Simulation summary

C<sub>6</sub>H<sub>6</sub>N<sub>2</sub>O<sub>4</sub>Se (Cc) by HSE06+D3 → crystal density 2.045 g/cc, avg. NN distance r<sub>NN</sub> 1.210 Å, lattice parameter a 7.484 Å, lattice constant b 14.68 Å, unit-cell edge length c 7.381 Å, angle between the a and c axes of the conventional cell 93.84 °
Pb1 Se3 Sn1 (Amm2) by GGA-PBEsol (remark: doubtful: the cells may differ in a second way, such as a distortion that only some of them made, so their differences needn't come from the stated change) → DOS near E<sub>F</sub> (about ±0.2 eV) 0.271 states/eV per atom
Ba2 O6 Pr1 Ru1 (P4/mmm), +1.5% uniaxial strain parallel to [100] by HLE17 (remark: doubtful) → DOS near E<sub>F</sub> (about ±0.2 eV) 0.378 states/eV per atom, spin polarisation of the electronic states near the Fermi level 24.02 %
ordered GeS<sub>0.75</sub>Te<sub>0.25</sub> (C2/c) by PET-OMat-S (machine-learned potential) (remark: doubtful: it relaxed to a cell whose proportions differ from the given one's by over 8%) → E<sub>f</sub> -0.16 eV per atom
Cu5 Ni1 (Cmmm), at 5 GPa by GGA-PBEsol → cell volume per atom 10.8 Å³ per atom
F6 K1 Rh1 (R-3), +1% (10-10) biaxial strain by r²SCAN → cell volume per atom 14.3 Å³ per atom
Ga8Se5S3 (P3m1), +2% biaxial strain in the (0001) plane by r2SCAN+D3(BJ) → calculated minimum direct band gap 1.194 eV
ordered NiGe<sub>1.5</sub>Si<sub>0.5</sub> (Aem2) by PET-OMat-S (machine-learned potential) → cell volume per atom 14.7 Å³ per atom
C<sub>13</sub>H<sub>10</sub>N<sub>4</sub>O<sub>5</sub> (C2), +3% (010) biaxial strain by r2SCAN+D3(BJ) → CBM effective mass 4.20 m_e
As2SSe2 (R-3m), +2.4% uniaxial strain along [11-20] by HSE06+D3 → calculated bandgap energy 0.79 eV; vs lab value: unstrained As2SSe2 (amorphous): optical gap 1.94 eV
Al1 C2 Ge1 Mo4 (P-6m2), -1.2% (10-10) biaxial strain by GGA-PBEsol → cell volume per atom 12.9 Å³ per atom
In1 Pd4 Sc2 Zn1 (R-3m), +1.5% (11-20) biaxial strain by vdW-DF-cx → calculated bandgap energy 0.00 eV
Hf4ZrS10 (C2/m), +1.5% shear strain between [010] and [001] by GLLB-SC → calculated bandgap energy 2.02 eV
Li1 Lu2 Nb1 O6 (P2<sub>1</sub>/c), +0.8% (010) biaxial strain by GGA-PBEsol → energy relative to the unstrained structure 0.732 meV per atom, avg. in-plane stress (+ = tension) 1.262 GPa
Au1 In1 S2 (P4<sub>2</sub>/m), -0.5% (001) biaxial strain by r²SCAN (remark: doubtful: it relaxed to a cell whose proportions differ from the given one's by over 8%) → CBM effective mass 0.94 m_e
Mn3Ga (P63/mmc) by rSCAN (remark: not the ground state) → total magnetic moment per atom 1.48 μB per atom; vs lab value: Mn3Ga (tetragonal D0_22, I4/mmm): saturation moment per atom 0.25 μB (approximate value)
Cr3CoAl4 (P4/mmm) by r²SCAN → E<sub>f</sub> -0.22 eV per atom
As3 B3 In2 Sb2 (Imm2) by GGA-PBEsol → E<sub>f</sub> 0.29 eV per atom
Al1 Co1 Cr1 (I4mm) by MACE-MPA-0 (machine-learned potential) (remark: doubtful: it relaxed to a cell whose proportions differ from the given one's by over 8%; without LO-TO splitting) → ω<sub>max</sub>(Γ) 306 cm-1
Co4 Fe1 Pt1 (P6/mmm) by PET-OMat-S (machine-learned potential) → elastic stiffness coefficient c<sub>44</sub> 44.18 GPa, ν (Hill average) 0.321, aggregate compressional wave velocity V<sub>P</sub> 4.984 km/s, aggregate shear-wave velocity V<sub>S</sub> 2.560 km/s, Debye temperature Θ<sub>D</sub> from the average sound velocity 372.5 K
Co2 O3 (Ia-3) by MACE-MPA-0 (machine-learned potential) → softest optical mode frequency at q = 0 (negative if unstable) 94.09 cm-1
ordered W<sub>0.5</sub>Mo<sub>0.5</sub>Si<sub>2</sub>C<sub>3</sub> (P3m1) by SevenNet-0 (machine-learned potential) → softest optical mode frequency at q = 0 (negative if unstable) 52.62 cm-1
Al4 Ca1 Sc1 (Pmma) by r²SCAN → crystal density 2.744 g/cc, avg. NN distance r<sub>NN</sub> 2.842 Å, lattice parameter a 5.444 Å, lattice constant b 5.535 Å, unit-cell edge length c 7.751 Å, mean bond length between the Ca site and its 16 nearest neighbours 3.281 Å
Hf5 N3 Sc2 (R-3m) by PET-MAD-S 1.6 (machine-learned potential) → Hill shear modulus 88.17 GPa, Young's modulus E in the Hill approximation 213.3 GPa, elastic stiffness coefficient c<sub>11</sub> 258.2 GPa, elastic stiffness coefficient c<sub>12</sub> 57.24 GPa, elastic stiffness coefficient c<sub>13</sub> 56.66 GPa, elastic stiffness coefficient c<sub>33</sub> 244.7 GPa
Cu2 Ni5 Ru1 (P-6m2) by PET-OMat-S (machine-learned potential) → elastic stiffness coefficient c<sub>44</sub> 56.77 GPa, ν (Hill average) 0.336, aggregate compressional wave velocity V<sub>P</sub> 5.561 km/s, aggregate shear-wave velocity V<sub>S</sub> 2.761 km/s, Debye temperature Θ<sub>D</sub> from the average sound velocity 407.8 K
WC-type NbN (P-6m2), +4.5% shear strain between [0001] and [11-20] by GGA-PBEsol → DOS near E<sub>F</sub> (about ±0.2 eV) 0.133 states/eV per atom, energy relative to the unstrained structure 15.73 meV per atom, shear stress τ 10.48 GPa
Cl2 F6 Fe1 (R-3) by optB88-vdW+SOC (remark: doubtful: the average over energy may be far from the value at the Fermi level itself, and can even change the other way) → DOS near E<sub>F</sub> (about ±0.2 eV) 0.558 states/eV per atom
Mn1 S1 (P4<sub>2</sub>/mnm) by HSE → largest single-site spin moment (m<sub>max</sub>) 4.271 μB; vs lab value: Mn1 S1 (α, Fm-3m): ordered moment 5 μB (for Mn, low temperature, neutron diffraction)
Na2 Ni1 O4 Pb1 (P2/m) by CHGNet 0.3.0 (machine-learned potential) → cell volume per atom 12.4 Å³ per atom
Ge1 O8 Pb5 (P-1), -2% (001) biaxial strain by vdW-DF-cx (remark: doubtful) → CBM effective mass 1.22 m_e
Co1 V1 (Pm-3m), -1.5% uniaxial strain parallel to [111] by HSE → DOS near E<sub>F</sub> (about ±0.2 eV) 0.257 states/eV per atom, spin polarisation of the electronic states near the Fermi level 58.98 %, largest single-site spin moment (m<sub>max</sub>) 1.796 μB
Co3 Fe1 Ni1 (Pmm2), constrained to the IrCo<sub>3</sub>Ni lattice by GGA-PBEsol → DOS near E<sub>F</sub> (about ±0.4 eV) 1.456 states/eV per atom, spin polarisation of the electronic states near the Fermi level -0.24 %, largest single-site spin moment (m<sub>max</sub>) 2.444 μB